When D024 TiPt3 (P63/mmc) (+1.12% shear strain between [0001] and [11-20]) is calculated with DFT-PBEsol, the density of states within about 0.4 eV of the Fermi level is 0.560 states/eV per atom, the energy relative to the unstrained cell is 0.581 meV/atom and the shear stress is 1.114 GPa. When B2NAs (P3m1) is calculated with r²SCAN+rVV10, the density of states within about 0.4 eV of the Fermi level is 0.188 states/eV per atom. When Lu4Sc2CoO12 (P1) is calculated with DFT-PBEsol, the density of states within about 0.4 eV of the Fermi level is 0.550 states/eV per atom, the spin polarisation near the Fermi level is -45.38 % and the largest spin moment on one atom is 1.450 μB. We ran r²SCAN+rVV10 on Ge3Sc2Se3Te3 (#160) and found that its density of states within about 0.4 eV of the Fermi level is 0.197 states/eV per atom. We ran BLYP on La2Al (#62) (in the La2Pt lattice) and found that its density of states within about 0.4 eV of the Fermi level is 1.116 states/eV per atom. When ordered Hf0.5Zr0.5Sb0.5As0.5 (#164) is calculated with DFT-HSE06, the density of states within about 0.4 eV of the Fermi level is 0.230 states/eV per atom. When ordered MoReS2.5Te0.5Se (#6) (uniaxial ε_[100] = +1.5%, ε_⊥ = 0) is calculated with r²SCAN+D3(BJ), the density of states within about 0.4 eV of the Fermi level is 0.416 states/eV per atom, the energy relative to the unstrained cell is 1.990 meV/atom and the uniaxial stress, positive in tension is 2.001 GPa. We ran r²SCAN+D3(BJ) on HfZrTi2Te8 (P2/m) (-1.5% uniaxial strain along [100]) and found that its density of states within about 0.4 eV of the Fermi level is 0.375 states/eV per atom, its energy relative to the unstrained cell is 1.681 meV/atom and its uniaxial stress, positive in tension is -1.265 GPa. We ran DFT-PBEsol on LaWO4 (#15) and found that its density of states within about 0.4 eV of the Fermi level is 0.442 states/eV per atom. When Ru5Pt2Si2Ge2 (#156) is calculated with DFT (LDA), the density of states within about 0.4 eV of the Fermi level is 0.807 states/eV per atom. When W5Co2Ni5 (#12) is calculated with DFT-PBEsol, the density of states within about 0.4 eV of the Fermi level is 0.965 states/eV per atom. We ran DFT-PBEsol on IrCo2Pt2 (#85) (in the IrCo2Ni2 lattice) and found that its density of states within about 0.4 eV of the Fermi level is 1.220 states/eV per atom, its spin polarisation near the Fermi level is 0.85 % and its largest spin moment on one atom is 0.817 μB. When C8H7Cl4N2O2 (P21/m) is calculated with HSE06+D3(BJ), the density of states within about 0.4 eV of the Fermi level is 0.043 states/eV per atom. When TiNbRh6In4 (#47) is calculated with DFT-HSE06, the density of states within about 0.4 eV of the Fermi level is 0.452 states/eV per atom. We ran DFT-PBEsol on ordered Zr0.75Ti0.25CoGe (#6) (uniaxial ε_[100] = +2.4%, ε_⊥ = 0) and found that its density of states within about 0.4 eV of the Fermi level is 0.744 states/eV per atom, its energy relative to the unstrained cell is 6.382 meV/atom and its uniaxial stress, positive in tension is 5.899 GPa. We ran DFT-r2SCAN on NiAgB2F8 (#164) and found that its density of states within about 0.4 eV of the Fermi level is 0.300 states/eV per atom, its spin polarisation near the Fermi level is -77.13 % and its largest spin moment on one atom is 1.233 μB. When Pb2S3 (#14) is calculated with DFT-PBEsol, the density of states within about 0.4 eV of the Fermi level is 0.294 states/eV per atom. We ran SCAN on Fe3Si4 (C2/m) (no spin) and found that its density of states within about 0.4 eV of the Fermi level is 0.790 states/eV per atom. We ran DFT-PBEsol on Cu3ZnAl2 (#71) and found that its density of states within about 0.4 eV of the Fermi level is 0.190 states/eV per atom. We ran LAK on Sn9Si2C (#156) and found that its density of states within about 0.4 eV of the Fermi level is 0.162 states/eV per atom. When In3B3N4P2 (#38) (at a pressure of 15 GPa) is calculated with r²SCAN+D3(BJ), the density of states within about 0.4 eV of the Fermi level is 0.187 states/eV per atom. We ran DFT-HSE06 on HfNb2Pd15Si3 (#65) and found that its density of states within about 0.4 eV of the Fermi level is 0.448 states/eV per atom. When Hf4SnSe6Te4 (#156) is calculated with OFR2, the density of states within about 0.4 eV of the Fermi level is 0.185 states/eV per atom. When Ni2Pd2Au3In2 (#2) (P-1 site ordering, fraction of unlike pairs = 43%) is calculated with DFT-HSE06, the density of states within about 0.4 eV of the Fermi level is 0.288 states/eV per atom. We ran r²SCAN+rVV10 on Ta2WVTe8 (#156) ((0001)-plane biaxial strain: -1.6%) (remark: doubtful) and found that its density of states within about 0.4 eV of the Fermi level is 0.462 states/eV per atom and its energy relative to the unstrained cell is 6.437 meV/atom. When VMo2Si3C6 (#156) ([1-100] axis strained uniaxially by +3%) is calculated with DFT-PBEsol, the density of states within about 0.4 eV of the Fermi level is 0.306 states/eV per atom, the energy relative to the unstrained cell is 8.334 meV/atom and the uniaxial stress, positive in tension is 8.060 GPa. We ran DFT-PBEsol on Hf7W6O30 (P3) and found that its density of states within about 0.4 eV of the Fermi level is 0.188 states/eV per atom, its shear modulus (Hill average) is 64.83 GPa, its Young's modulus (Hill average) is 162.3 GPa, its elastic constant C11 is 187.8 GPa, its elastic constant C12 is 86.41 GPa and its elastic constant C13 is 60.52 GPa. When MgMnCu4Zn2 (#123) is calculated with DFT-PBEsol, the density of states within about 0.4 eV of the Fermi level is 0.364 states/eV per atom and the largest spin moment on one atom is 3.390 μB. We ran r²SCAN+D3(BJ) on NbW3Se7Te (#156) (uniaxial ε_[1-100] = +3%, ε_⊥ = 0) and found that its density of states within about 0.4 eV of the Fermi level is 0.235 states/eV per atom, its energy relative to the unstrained cell is 9.431 meV/atom and its uniaxial stress, positive in tension is 4.713 GPa. When Ga3Al3N5Sb (#25) is calculated with DFT-PBEsol, the density of states within about 0.4 eV of the Fermi level is 0.129 states/eV per atom. We ran rSCAN on TiMo3S2Te6 (#156) (at a pressure of 4.5 GPa) and found that its density of states within about 0.4 eV of the Fermi level is 0.309 states/eV per atom. We ran DFT-PBEsol on V2Pd (#65) and found that its density of states within about 0.4 eV of the Fermi level is 1.191 states/eV per atom and its energy relative to the Fmmm order is 85.29 meV/atom.